compound  space group  case  functional  remark  result
hafnium oxide HfO2  Pca2_1, No. 29  H_i–La_Hf, charge -1, spin 1/2, about C1 symmetry, nucleus: H with 1 O at 1.61 Å, 2 Hf at 2.21 to 2.48 Å and 1 La at 2.34 Å, part of the defect and with the most spin  DFT-HSE06  this charge is never the stable one; the electron may be partly the host's own  A_iso(¹H) 876 MHz; ¹H dipolar hyperfine coupling T (A∥ = a_iso + 2T) 5.37 MHz; local spin population from Voronoi analysis 0.504 electrons; s contribution to the site's PAW-sphere spin magnetisation 0.229 electrons; p contribution to the site's PAW-sphere spin magnetisation 0.004 electrons
zinc-blende GaP  F-43m  Cd on Ga's site next to interstitial H, charge -1, spin 1/2, about C3v symmetry, nucleus: H with 1 P at 1.51 Å, part of the defect and with the most spin  DD-PBE0 on HSE06 geometries  this charge is never the stable one  A_iso(¹H) 289 MHz; ¹H dipolar hyperfine coupling T (A∥ = a_iso + 2T) 1.07 MHz; local spin population from Voronoi analysis 0.167 electrons
α-Al2O3  R-3c  Ca on Al's site next to interstitial H, charge +2, spin 1, about C1 symmetry, nucleus: H with 1 O at 0.99 Å, part of the defect, 6.44 Å from the atom with the most spin  PBEsol on HSE06 geometries  -  A_iso(¹H) 0.17 MHz; ¹H dipolar hyperfine coupling T (A∥ = a_iso + 2T) 0.48 MHz; local spin population from Voronoi analysis 0.000 electrons
cubic Y2O3  -  O_i–H_i, charge 0, spin 1/2, about C1 symmetry, nucleus: H with 1 O at 0.98 Å and 3 Y at 2.38 to 2.70 Å, part of the defect, 4.68 Å from the atom with the most spin  DD-PBE0 on HSE06 geometries  this charge is never the stable one  A_iso(¹H) 0.00 MHz; ¹H dipolar hyperfine coupling T (A∥ = a_iso + 2T) 0.63 MHz; local spin population from Voronoi analysis 0.000 electrons
HfSiO4  I4_1/amd, No. 141  H_i–Al_Si, charge -1, spin 1/2, about C1 symmetry, nucleus: H with 4 O at 1.90 to 2.13 Å, 1 Al at 1.93 Å and 1 Si at 1.95 Å, part of the defect and with the most spin  DFT-HSE06  this charge is never the stable one  A_iso(¹H) 1224 MHz; ¹H dipolar hyperfine coupling T (A∥ = a_iso + 2T) -6.34 MHz; local spin population from Voronoi analysis 0.603 electrons; s contribution to the site's PAW-sphere spin magnetisation 0.320 electrons; p contribution to the site's PAW-sphere spin magnetisation 0.002 electrons